HSE06+D3(BJ) run on NbPtS4 (space group P-3m1, No. 164), Br_{S} defect (next to 3 Nb), on 1 of 16 sublattice sites finished: electronic density of states near the Fermi level (within about 0.4 eV) = 0.253 states/eV per atom
r2SCAN run on Rb2MgMnF6 (space group Fm-3m), neutral Li interstitial, 40-atom cell (remark: doubtful: the moment doesn't fit the electron count, so bands are partly filled on this k-mesh) finished: total spin magnetic moment of the cell = 19.51 μ_B, maximum atom-resolved spin moment = 4.295 μ_B